Computed values

According to DFT (r2SCAN), monoclinic PdBi (P21/c) has a smallest separation between any palladium atom and another atom of 2.851 angstrom.
According to PBE+D3(BJ), tetragonal BAlN2 (P-4m2) (-1.5% biaxial strain in the (001) plane, other dimensions held) has an average electron effective mass of 0.42 m_0.